Calculated properties

| compound | symmetry | system | method | remark | ²⁹Si isotropic hyperfine coupling constant [MHz] | anisotropic ²⁹Si hyperfine constant b (A∥ = a + 2b) [MHz] |
|---|---|---|---|---|---|---|
| Si | - | (Pt(Si) + S(Si)) complex, charge +1, spin 1/2, about C1 symmetry, nucleus: Si with 4 Si at 2.35 to 2.37 Å, 5.92 Å from the atom with the most spin | PBEsol on HSE06 geometries | the isotropic part lacks core polarization | -23.4 | -3.02 |
| 3C-SiC | F-43m | (Al(Si) + Al(Si)) complex, 3C polytype, charge -1, spin 1/2, about C2v symmetry, nucleus: Si with 4 C at 1.85 to 1.89 Å, 3.57 Å from the atom with the most spin, mean of 4 alike | DD-PBE0 on HSE06 geometries | the isotropic part lacks core polarization | 7.34 | -0.17 |
| hafnon (HfSiO4) | - | (F(O) + H(i)) complex, charge -1, spin 1/2, about C1 symmetry, nucleus: Si with 1 H at 1.47 Å, 3 O at 1.65 to 1.67 Å and 1 F at 1.98 Å, 3.59 Å from the atom with the most spin | PBEsol on HSE06 geometries | this charge is never the stable one; the isotropic part lacks core polarization | -133 | -2.99 |
| α-quartz SiO2 | - | (Zr(Si) + Cu(i)) complex, charge +2, spin 1/2, about C1 symmetry, nucleus: Si with 4 O at 1.59 to 1.66 Å, 2.82 Å from the atom with the most spin | r2SCAN on HSE06 geometries | the isotropic part lacks core polarization | 4.15 | -0.50 |
| beta-Si3N4 | P63/m | Rh(i) center, charge 0, spin 1/2, about C1 symmetry, nucleus: Si with 4 N at 1.73 to 1.75 Å, 2.72 Å from the atom with the most spin | HSE | the isotropic part lacks core polarization | 2.11 | -0.46 |